{"compound": "Na2BiSbS3Te", "space_group": "Cm", "system": "1 + 1 superlattice", "method": "PBE", "mean atomic volume [Å^3/atom]": 26.1}